Formula & Space group & Case & Method & Result \\
\hline
YZrCoNiSb2 & R3m & - & DFT-r2SCAN & E$_f$ -0.85 eV/atom \\
Cu$_2$HgSiSe$_2$S$_2$ & C2 & - & DFT-r2SCAN & bulk modulus B 73 GPa \\
LiZn5N4 & P-42m & - & DFT-r2SCAN & average volume per atom 11.3 Å3/atom \\
SmTiN2 & Pmmn & - & DFT-r2SCAN & G 105 GPa; elastic modulus 266 GPa \\
Ti$_2$Co$_2$SnSe & P$\bar{4}$m2 & temperature: 300 & Boltzmann equation in PET-MAD, on a structure that the potential relaxed and DFT didn't & isotropic average of the lattice thermal conductivity κ$_l$ at 300 K from MLP-based BTE calculations 13.14 W/(m·K); MLIP-BTE lattice thermal conductivity κ$_L$ in the best-conducting direction at 300 K 13.81 W/(m·K); smallest eigenvalue of κ$_{lat}$ (ML potential, phonon BTE, T = 300 K) 11.80 W/(m·K); lattice thermal conductivity anisotropy ratio κ$_{max}$/κ$_{min}$ at 300 K (BTE, machine-learned potential) 1.17; average isotopically pure lattice thermal conductivity at 300 K (BTE, machine-learning potential) 13.63 W/(m·K); mode-averaged relative phonon linewidth ⟨Γ/ω⟩ (MLFF + BTE, 300 K) 0.56 % \\
K2ZnTiSe4 & I-42m & - & DFT-PBEsol & magnetic moment 0.00 μB per atom \\
Al$_4$C$_2$SeS & I$\bar{4}$ & - & DFT-r2SCAN & bulk modulus B 115 GPa \\
Sr$_4$GeSiB$_4$O$_{14}$ & P1 & - & G₀W₀@r²SCAN (with r²SCAN's spin-orbit coupling added) & computed G0W0+SOC direct band gap 7.83 eV; computed difference between the direct and fundamental band gaps (G0W0+SOC) 0.04 eV \\
Cs2BeGeTe4 & Cc & (001) surface & r²SCAN+rVV10 & specific surface energy 0.22 J m⁻² \\
FePS$_3$ & C2/m & - & DFT-HSE06 & computed energy gap 2.78 eV \\
C14H24 & C2/m & - & HSE06+D3 & average volume per atom 8.9 Å3/atom \\
Ag$_2$InAlTe$_4$ & I$\bar{4}$ & - & revTPSS & density 5.62 g/cm^3 \\
Cu$_2$ZnHfTe$_4$ & P$\bar{4}$2m & - & r²SCAN+rVV10 & G 23 GPa; elastic modulus 57 GPa \\
AlSi8S & P-3m1 & temperature: 300 & r²SCAN+rVV10 & lattice contribution to the c-axis thermal conductivity at 300 K from Boltzmann transport theory at the r2SCAN level 4.34 W/(m·K) \\
AgZn$_2$GaTe$_4$ & I$\bar{4}$2m & - & r²SCAN+rVV10 & E$_f$ -0.41 eV/atom \\
CuZn$_2$AlSe$_4$ & I$\bar{4}$2m & - & DFT-r2SCAN & density 5.03 g/cm^3; decomposition energy (negative if stable) 0 meV atom⁻¹; atomization energy per atom 3.37 eV/atom \\